DFT results

Within optB88-vdW//rev-vdW-DF2, the elementary step CH4* → CH3* + H* on NiSi(111) (Ni/Si termination) precovered with 5.2 CH3 nm⁻² (lateral cell area: 1.16 nm²) (remark: the same calculation in rev-vdW-DF2 missed its lab check on clean surfaces' barriers) is found to have an energy barrier for the surface reaction from the adsorbed initial state of 1.76 eV, a reverse Ea relative to isolated adsorbed products of 0.73 eV, an ETS relative to the gas-phase reactant of 1.53 eV and a transition-state energy relative to that on the clean surface, both referenced to the gas phase of 0.40 eV.
the elementary step IrCl(CO)3* → IrCl(CO)2* + CO* on Ir(111) at an Cl precoverage of 6.8 nm⁻² (lateral cell area: 1.03 nm²) was studied in rev-vdW-DF2 (remark: this method missed its lab check on clean surfaces' barriers; the layer rearranges into a higher form than its reference, and a lower one may exist), where its energy barrier for the surface reaction from the adsorbed initial state equals 0.45 eV, its ETS relative to the gas-phase reactant equals -1.28 eV and its transition-state energy relative to that on the clean surface, both referenced to the gas phase equals 2.03 eV.
the dissociation of adsorbed CCNH into adsorbed CCN and H on Pt(111) was studied in RPBE//rev-vdW-DF2, where its energy barrier for the surface reaction from the adsorbed initial state equals 1.15 eV.
the dissociation of adsorbed CH3CH into adsorbed CH3C and H on Rh(100) was studied in rev-vdW-DF2 (remark: this method missed its lab check), where its energy barrier for the surface reaction from the adsorbed initial state equals 0.03 eV.
Si3H8* → SiH3SiH2* + SiH3* on the Si-terminated HfSi(210) surface (b < c < a) was studied in r2SCAN+rVV10//rev-vdW-DF2 (remark: the same calculation in rev-vdW-DF2 missed its lab check; an adsorbate has partly split), where its energy barrier for the surface reaction from the adsorbed initial state equals 0.07 eV.
the TiSi2(111) surface reaction SiH2I2* → SiH2I* + I* (C54 structure, Si-terminated slab, 15.4 at./nm² of preadsorbed F) (lateral cell area: 1.36 nm²) was studied in rev-vdW-DF2 (remark: this method missed its lab check on clean surfaces' barriers; the surface itself rearranges; the layer rearranges into a lower form than its reference; the layer has a lower arrangement that the search missed; counts from the reactant's rearranged layer; the top may be too high, as its layer is in a higher form than the reactant's; may include a further rebuilding of the surface), where its energy barrier for the surface reaction from the adsorbed initial state equals 2.41 eV.
the reaction cyclo[CH2CHCHCHCHCH]* → C6H6* + H* on Mo/Si-terminated tetragonal MoSi2(110) was studied in optB88-vdW//rev-vdW-DF2 (remark: the same calculation in rev-vdW-DF2 missed its lab check), where its energy barrier for the surface reaction from the adsorbed initial state equals 0.75 eV.
splitting of adsorbed CN into adsorbed carbon and adsorbed N on Al-terminated NiAl(100) was studied in rev-vdW-DF2 (remark: this method missed its lab check), where its energy barrier for the surface reaction from the adsorbed initial state equals 1.65 eV.
Within optB88-vdW//rev-vdW-DF2, the reaction CH2OH* → CH2* + OH* on Al/Cu-terminated θ-CuAl2(101) (remark: the same calculation in rev-vdW-DF2 missed its lab check) is found to have an energy barrier for the surface reaction from the adsorbed initial state of 0.65 eV.
AlH(CH3)2(ads) → AlH(CH3)(ads) + CH3(ads) on the Al-terminated (110) surface of Al3Ti at a N(CH3)2 precoverage of 3.6 nm⁻² (lateral cell area: 1.4 nm²) was studied in optB88-vdW//rev-vdW-DF2 (remark: the same calculation in rev-vdW-DF2 missed its lab check on clean surfaces' barriers; the layer rearranges into a higher form than its reference, and a lower one may exist; an adsorbed state may be short-lived; it may split as it lands; the saddle has no imaginary mode on a rigid slab), where its energy barrier for the surface reaction from the adsorbed initial state equals 0.15 eV.
Within rev-vdW-DF2, the reaction HCO* → CH* + O* on Mo(110) precovered with 10.7 O per nm² (1.12 nm² cell) (remark: this method missed its lab check on clean surfaces' barriers; the layer has a lower arrangement that the search missed) is found to have an energy barrier for the surface reaction from the adsorbed initial state of 0.59 eV, a reverse Ea relative to isolated adsorbed products of 1.99 eV and a transition-state energy relative to that on the clean surface, both referenced to the gas phase of 0.75 eV.
Within RPBE//rev-vdW-DF2, the reaction ZrCpCl* → ZrCl* + (Cp)* on Al-terminated D023-ZrAl3(110) (remark: a much lower path may exist; DFT didn't follow the whole path) is found to have an energy barrier for the surface reaction from the adsorbed initial state of 1.55 eV.